DFT results

Calculations on the reaction Hf* + 4 Cl* + 2 N2H4(g) → Hf vacancy + HfCl4(N2H4)2(g) at a top Hf atom (originally bonded to 4 O and 3 Cl) on chlorinated m-HfO2(-111) with 9.2 Cl/nm² (periodic surface cell, 1.31 nm² in area) with RPBE//r2SCAN+rVV10 (remark: not checked against measurements; includes the strain of a crowded layer; may include a rearrangement of the surface) yield a ΔE_rxn per atom removed (overall reaction) of -3.64 eV.

With r2SCAN+rVV10, we obtain for the reaction Rh* + 2 Hacac(g) → Rh(acac)2(g) + H2(g) at the added Rh atom (originally bonded to 3 Rh) on adatom on Rh(111) (periodic surface cell, 1.55 nm² in area) (remark: not checked against measurements; r2SCAN+rVV10's magnetism here may be an artefact) a ΔE_rxn per atom removed (overall reaction) of 0.33 eV.

Calculations on the etch reaction CoCl2(s) + 2 CH3OH(g) → Co(OCH3)2(g) + 2 HCl(g) of CoCl2 (bulk) [R-3m] with HSE06-D3(BJ)//r2SCAN+rVV10 (remark: only r2SCAN+rVV10 has a lab check's verdict) yield a ΔE_rxn per atom removed (overall reaction) of 4.02 eV.

Calculations on the reaction Hf* + 4 F* + PEt3(g) → Hf vacancy + HfF4(PEt3)(g) at a top Hf atom (originally bonded to 6 F) on HfF4(100) (1.52 nm² cell) with RPBE//r2SCAN+rVV10 (remark: not checked against measurements) yield a ΔE_rxn per atom removed (overall reaction) of 0.24 eV.

Calculations on the reaction Al* + 3 HCOOH(g) → Al vacancy holding 3 H + Al(HCOO)3(g) at a top Al atom (originally bonded to 3 O) on bare amorphous Al2O3 (1.11 nm² cell) with ωB97M-V//r2SCAN+rVV10 (remark: r2SCAN+rVV10 missed its lab check on which materials etch; one patch of a glass that a learned potential made) yield a ΔE_rxn per atom removed (overall reaction) of -2.77 eV.

Calculations on the etch reaction 1/2 In2O3(s) + 3 Hhfac(g) → In(hfac)3(g) + 1.5 H2O(g) of In2O3 (bulk) [Ia-3] with ωB97M-V//r2SCAN+rVV10 (remark: only r2SCAN+rVV10 has a lab check's verdict) yield a ΔE_rxn per atom removed (overall reaction) of -0.27 eV.

With RPBE//r2SCAN+rVV10, we obtain for the reaction Al* + 3 F* + 2 SiH4(g) → Al vacancy + AlH2F(g) + 2 SiH3F(g) at a top Al atom (originally bonded to 5 F) on non-crystalline AlF3 (periodic surface cell, 1.39 nm² in area) (remark: r2SCAN+rVV10 missed its lab check on which materials etch; one site of one small amorphous model) a ΔE_rxn per atom removed (overall reaction) of 3.57 eV.

Calculations on the reaction Zn* + 2 HCl(g) + 2 CO(g) → Zn vacancy holding 2 H + ZnCl2(CO)2(g) at a top Zn atom (originally bonded to 3 O) on pristine wurtzite ZnO(10-10) (periodic surface cell, 1.34 nm² in area) with RPBE//r2SCAN+rVV10 (remark: not checked against measurements) yield a ΔE_rxn per atom removed (overall reaction) of -1.62 eV.

Calculations on the reaction Zn* + 2 Cl* + CH3OH(g) → Zn vacancy + ZnCl(OCH3)(g) + HCl(g) at a top Zn atom (originally bonded to 4 Cl) on (100) facet of δ-ZnCl2 (periodic surface cell, 1.82 nm² in area) with ωB97M-V//r2SCAN+rVV10 (remark: r2SCAN+rVV10 missed its lab check on which materials etch) yield a ΔE_rxn per atom removed (overall reaction) of 3.60 eV.

Calculations on the reaction Sc* + 3 F* + HBr(g) → Sc vacancy + ScF2Br(g) + HF(g) at a top Sc atom (originally bonded to 5 F) on fivefold site on the (100) surface of ScF3 (periodic surface cell, 1.62 nm² in area) with RPBE//r2SCAN+rVV10 (remark: r2SCAN+rVV10 missed its lab check on which materials etch; the vacancy's form may be peculiar to r2SCAN+rVV10) yield a ΔE_rxn per atom removed (overall reaction) of 4.74 eV.

Calculations on the reaction Hf* + 4 F* + 3 SiCl4(g) → Hf vacancy + HfFCl3(g) + 3 SiFCl3(g) at a top Hf atom (originally bonded to 6 F) on HfF4 surface with (100) orientation (periodic surface cell, 1.52 nm² in area) with ωB97M-V//r2SCAN+rVV10 (remark: r2SCAN+rVV10 missed its lab check on which materials etch) yield a ΔE_rxn per atom removed (overall reaction) of 2.68 eV.

With RPBE//r2SCAN+rVV10, we obtain for the reaction Ga* + 3 F* + Al(CH3)3(g) → Ga vacancy + GaF2(CH3)(g) + AlF(CH3)2(g) at a top Ga atom (originally bonded to 5 F) on non-crystalline GaF3 (periodic surface cell, 1.39 nm² in area) (remark: r2SCAN+rVV10 missed its lab check on which materials etch; one site of one small amorphous model) a ΔE_rxn per atom removed (overall reaction) of 0.12 eV.